Simulation summary

| Crystal | Symmetry | Theory | Maximum thickness-shear-mode (TSM) coupling coefficient k² [%] | Maximum effective transverse piezoelectric coefficient e$_{31}$,f [C m⁻²] | Energy harvesting figure of merit in the optimum orientation [GPa] |
|---|---|---|---|---|---|
| BaGe$_{2}$As$_{2}$ | P4$_{2}$mc | r²SCAN+rVV10 and r²SCAN | 0.0 | 0.05 | 0.02 |
| Li2ZnGeO4 | Pmn21 | DFT-r2SCAN | 10.3 | 0.79 | 9.2 |